* trigonal LaO3Sc (space group P3m1): SevenNet-0 (machine-learned potential) lowest ω_opt(Γ) (< 0 if imaginary) 117.9 1/cm
* tetragonal C5PbSi4 (space group I-4m2): DFT-PBE volume per atom 11.9 A^3/atom
* BaSrZr2Se6 (space group P-6m2): DFT-PBE ρ 5.156 g/cm^3, average nearest-neighbor distance 2.867 angstrom, lattice parameter a 7.155 angstrom, lattice constant c 6.401 angstrom, mean distance d_avg of the 2 nearest atoms from the Se site 2.690 angstrom
* orthorhombic AlEuPtZn2 (space group Imm2): MACE-MPA-0 (machine-learned potential) lowest ω_opt(Γ) (< 0 if imaginary) 69.45 1/cm
* L12 Al3Sc (space group Pm-3m): DFT-r2SCAN (remark: without LO-TO splitting) highest Γ-point phonon frequency 346 1/cm
* trigonal Au2BrCl (space group P3m1): optB88-vdW formation energy per atom -0.02 eV per atom
* double perovskite Ba2O6TaY (space group Fm-3m): PET-OMat-S (machine-learned potential) volume per atom 15.5 A^3/atom
* CrI2, two-dimensional crystal: DFT-PBE maximum local spin moment 3.644 Bohr magnetons
* tetragonal GeMnTe4Tl2 (space group I-42m), biaxial ε∥ = -2.4%, (001) plane: RPBE magnetization M 0.00 μB per atom
* trigonal C8Si7Sn (space group P3m1), (0001) in-plane biaxial strain of +2.4%, no out-of-plane cell relaxation: DFT-PBEsol electron effective mass m* 0.37 m0
* rhombohedral CdHgSSe (space group R3m), +2.4% [0001] uniaxial strain, lateral dimensions fixed: DFT (LDA) strain energy 4.299 meV atom⁻¹, applied uniaxial stress (σ > 0 for tension) 2.181 GPa
* monoclinic Ge3O8Si (space group P2), strained +1.5% in shear between [001] and [010]: DFT-PBE average nearest-neighbor distance 1.844 angstrom, shortest O–X distance (X in the first shell) 1.794 angstrom, distance from O to its farthest first-shell neighbor 2.000 angstrom
* trigonal CdS3Zn2 (space group P3m1), biaxial ε∥ = +0.8%, (0001) plane: DFT-PBEsol electron effective mass m* 0.15 m0
* InB3N2As2 (space group R3m), at 16 GPa: DFT-PBEsol volume per atom 11.2 A^3/atom
* cubic In4NP3 (space group P-43m): SevenNet-l3i5 (machine-learned potential) formation energy per atom -0.06 eV per atom
* monoclinic Ge3Se3SnTe (space group Pm), uniaxially strained by +1.5% along [010]: rev-vdW-DF2 lattice parameter a 4.399 angstrom, b-axis lattice constant 4.101 angstrom, lattice constant c 11.45 angstrom, ρ 5.636 g/cm^3, average nearest-neighbor distance 2.640 angstrom, shortest Te–X distance (X in the first shell) 2.791 angstrom
* cubic Ag3LiO2 (space group Pn-3m), lattice fixed to that of Na3LiO2: DFT-PBEsol theoretical bandgap 0.00 eV
* monoclinic SiSn (space group C2/c), (001) in-plane biaxial strain of +1%, no out-of-plane cell relaxation: DFT-PBE lowest ω_opt(Γ) (< 0 if imaginary) 58.59 1/cm
* monoclinic Hf2S8TiZr (space group P2/m), uniaxially strained by +1.5% along [010]: PET-OMat-S+D3(BJ) (machine-learned potential) (remark: without LO-TO splitting) highest Γ-point phonon frequency 342 1/cm
* tetragonal Ge5Si (space group I-4m2): Tersoff (force field) lowest ω_opt(Γ) (< 0 if imaginary) 128.5 1/cm
* tetragonal AsCdPt5 (space group P4/mmm): DFT (LDA) (remark: doubtful: it includes the strain energy of another functional's geometry) formation energy per atom -0.16 eV per atom
* orthorhombic MoO9W2 (space group Cmmm), uniaxially strained by +3% along [001]: DFT-PBE lattice parameter a 5.404 angstrom, b-axis lattice constant 16.21 angstrom, lattice constant c 3.943 angstrom, ρ 5.844 g/cm^3, average nearest-neighbor distance 1.924 angstrom, shortest O–X distance (X in the first shell) 1.904 angstrom
* monoclinic Au2GaInO4 (space group C2/m), uniaxially strained by -3% along [001]: DFT-r2SCAN (remark: doubtful: the gap is so narrow that the bands may be crossed or inverted) theoretical direct band gap 0.327 eV
* monoclinic Al2InO6Sc (space group P2_1/c): DFT-PBE volume per atom 11.3 A^3/atom